DFT results

* magnesium beryllium oxide Mg3BeO4 (space group Cm, #8): r2SCAN (remark: doubtful: the cell and its end members may not have kept one structure) mixing energy relative to BeO and MgO in the P63mc structure 108.1 meV atom⁻¹